First-principles data

monoclinic LaO₉Sb₃ (P2₁/m, #11), (10-2) facet
functional: r²SCAN
ionization potential: 6.9 eV